Simulation summary

PBEsol run on Hg₃BeS₃Se (R3m) finished: ρ_calc = 7.003 g/cc, avg. NN distance r_NN = 2.374 Å, lattice parameter a = 3.995 Å, c lattice constant = 40.45 Å, average of the 4 shortest interatomic distances from the Hg site = 2.553 Å